* amorphous HfO2 with 6.7×10¹⁴ OH/cm², reaction C5HF6O2* + H* → Hhfac at a full inhibitor layer of hexafluoroacetylacetone (enol) (bound by Hhfac + OH* → C5HO2F6* + H2O; 2.5 per nm²), lateral cell area: 1.19 nm²: transition-state theory on r2SCAN+rVV10 (remark: this method missed its lab check on layers' densities and losses; one patch of a glass that a learned potential made) Arrhenius Ea of the forward reaction at 250 °C 1.73 eV, common logarithm of the preexponential factor (in s⁻¹) of the forward rate constant at 250 °C 13.3, lg(k_forward/s⁻¹) at 250 °C -3.3, log10 of the backward rate constant (s⁻¹) at 250 °C 12.8, −kB d ln k_des/d(1/T) of the gaseous product at 250 °C 0.62 eV, log10(A_des / s⁻¹) for the gaseous product at 250 °C 18.9
* clean Co(0001) surface, reaction C4H9S* → C4H9* + S* at a full inhibitor layer of butanethiol (bound by BuSH → C4H9S* + ½ H2; 6.1 per nm²), lateral cell area: 1.47 nm²: transition-state theory on optB88-vdW//r2SCAN+rVV10 (remark: r2SCAN+rVV10 missed its lab check on layers' densities and losses; other bonds change too) Arrhenius Ea of the forward reaction at 250 °C 0.87 eV, lg(k_forward/s⁻¹) at 250 °C 4.8, lg(rf / s⁻¹) per site, reverse reaction excluded, T = 250 °C 4.8
* clean Mo(110) surface, reaction C2H5S* → C2H5* + S* at a full inhibitor layer of diethyl sulfide (bound by Et2S → C2H5S* + C2H5*; 2.6 per nm²), lateral cell area: 1.54 nm²: transition-state theory on rev-vdW-DF2//r2SCAN+rVV10 (remark: r2SCAN+rVV10 missed its lab check on layers' densities and losses; other bonds change too; the reference surface relaxed to a lower form) Arrhenius Ea of the forward reaction at 250 °C 0.48 eV, lg(k_forward/s⁻¹) at 250 °C 8.8, lg(rf / s⁻¹) per site, reverse reaction excluded, T = 250 °C 8.8
* pristine TiN(100), reaction C2H3O2* → CH3* + CO2 at a full inhibitor layer of acetic acid (bound by AcOH → C2H3O2* + ½ H2; 5.6 per nm²), lateral cell area: 1.78 nm²: transition-state theory on rev-vdW-DF2//r2SCAN+rVV10 (remark: r2SCAN+rVV10 missed its lab check on layers' densities and losses; a higher saddle may lie on the way; with estimated vibrations) Arrhenius Ea of the forward reaction at 250 °C 2.48 eV, lg(k_forward/s⁻¹) at 250 °C -10.6, log10 of the backward rate constant (s⁻¹) at 250 °C 9.9
* amorphous Al2O3 with 7.2×10¹⁴ OH/cm², reaction C3H7O* + H* → iPrOH at a full inhibitor layer of isopropanol (bound by iPrOH + OH* → C3H7O* + H2O; 3.6 per nm²), lateral cell area: 1.11 nm²: transition-state theory on r2SCAN+rVV10 (remark: this method missed its lab check on layers' densities and losses; one patch of a glass that a learned potential made; the slab has a lower form) Arrhenius Ea of the forward reaction at 250 °C 0.76 eV, common logarithm of the preexponential factor (in s⁻¹) of the forward rate constant at 250 °C 12.6, lg(k_forward/s⁻¹) at 250 °C 5.3, log10 of the backward rate constant (s⁻¹) at 250 °C 9.4, −kB d ln k_des/d(1/T) of the gaseous product at 250 °C 0.86 eV, log10(A_des / s⁻¹) for the gaseous product at 250 °C 17.6
* amorphous SiO2 with 4.1 OH per nm², reaction C11H19O2* + H* → Hthd at a full inhibitor layer of 2,2,6,6-tetramethyl-3,5-heptanedione (enol) (bound by Hthd + OH* → C11H19O2* + H2O; 1.4 per nm²), 1.45 nm² cell: transition-state theory on optB88-vdW//r2SCAN+rVV10 (remark: r2SCAN+rVV10 missed its lab check on layers' densities and losses; one patch of a glass that a learned potential made; the reference surface relaxed to a lower form; the slab has a lower form) Arrhenius Ea of the forward reaction at 250 °C 2.24 eV, lg(k_forward/s⁻¹) at 250 °C -8.5, log10 of the backward rate constant (s⁻¹) at 250 °C 10.3, −kB d ln k_des/d(1/T) of the gaseous product at 250 °C 1.42 eV, lg(k_des/s⁻¹) for gaseous product desorption, T = 250 °C 3.8
* bare W(110), reaction C4H7O* → C3H7* + CO* at a full inhibitor layer of butanoic acid (bound by nPrCOOH → C4H7O* + O* + ½ H2; 4.0 per nm²), 1.48 nm² cell: transition-state theory on rev-vdW-DF2//r2SCAN+rVV10 (remark: r2SCAN+rVV10 missed its lab check on layers' densities and losses) Arrhenius Ea of the forward reaction at 250 °C 1.73 eV, lg(k_forward/s⁻¹) at 250 °C -3.5, lg(rf / s⁻¹) per site, reverse reaction excluded, T = 250 °C -3.5
* Si(100)-(2×1) surface with one NH2 and one H per dimer and all NH2 groups aligned on one side of the row, reaction C4H9S* → C4H8 + SH* at a full inhibitor layer of butanethiol (bound by BuSH + NH2* → C4H9S* + NH3; 3.4 per nm²), lateral cell area: 1.18 nm²: transition-state theory on HSE06-D3(BJ)//r2SCAN+rVV10 (remark: r2SCAN+rVV10 missed its lab check on layers' densities and losses) Arrhenius Ea of the forward reaction at 250 °C 2.60 eV, lg(k_forward/s⁻¹) at 250 °C -10.3, log10 of the backward rate constant (s⁻¹) at 250 °C -5.6, −kB d ln k_des/d(1/T) of the gaseous product at 250 °C 0.38 eV, lg(k_des/s⁻¹) for gaseous product desorption, T = 250 °C 11.9
* bare Ru(0001), reaction C2F3O2* → C2F3O* + O* at a full inhibitor layer of CF3COOH (bound by CF3COOH → C2O2F3* + ½ H2; 6.3 per nm²), 1.57 nm² cell: transition-state theory on rev-vdW-DF2//r2SCAN+rVV10 (remark: r2SCAN+rVV10 missed its lab check on layers' densities and losses) Arrhenius Ea of the forward reaction at 250 °C 1.22 eV, lg(k_forward/s⁻¹) at 250 °C 1.4, lg(rf / s⁻¹) per site, reverse reaction excluded, T = 250 °C 1.4
* amorphous Si3N4 with 4.3 NH2 and 4.3 NH per nm², reaction C5H9O2* + H* → tBuCOOH at a full inhibitor layer of pivalic acid (bound by tBuCOOH + NH2* → C5H9O2* + NH3; 3.4 per nm²), 1.16 nm² cell: transition-state theory on ωB97M-V//r2SCAN+rVV10 (remark: r2SCAN+rVV10 missed its lab check on layers' densities and losses; a higher saddle may lie on the way; its edge-sharing tetrahedra may be unusually reactive; one patch of a glass that a learned potential made; the slab has a lower form) Arrhenius Ea of the forward reaction at 250 °C 3.14 eV, lg(k_forward/s⁻¹) at 250 °C -16.7, log10 of the backward rate constant (s⁻¹) at 250 °C 0.1
* amorphous TiO2 with 4.1×10¹⁴ OH/cm², reaction BuPO3H2* → BuPO3H2 at a full inhibitor layer of butylphosphonic acid (bound by BuPO3H2 + OH* → PC4H10O3* + H2O; 3.4 per nm²), lateral cell area: 1.46 nm²: transition-state theory on r2SCAN+rVV10 (remark: this method missed its lab check on layers' densities and losses; from a constrained structure, not a true saddle; one patch of a glass that a learned potential made; with estimated vibrations) Arrhenius Ea of the forward reaction at 250 °C 0.10 eV, common logarithm of the preexponential factor (in s⁻¹) of the forward rate constant at 250 °C 13.5, lg(k_forward/s⁻¹) at 250 °C 12.5
* Cu2O(100) with 5.6 bridging OH/nm² (model of native copper oxide), reaction C4H9S* → C4H8 + SH* at a full inhibitor layer of butanethiol (bound by BuSH + OH* → C4H9S* + H2O; 5.6 per nm²), lateral cell area: 1.43 nm²: transition-state theory on optB88-vdW//r2SCAN+rVV10 (remark: r2SCAN+rVV10 missed its lab check on layers' densities and losses) Arrhenius Ea of the forward reaction at 250 °C 2.39 eV, lg(k_forward/s⁻¹) at 250 °C -9.9, log10 of the backward rate constant (s⁻¹) at 250 °C -5.1, −kB d ln k_des/d(1/T) of the gaseous product at 250 °C 0.53 eV, lg(k_des/s⁻¹) for gaseous product desorption, T = 250 °C 10.7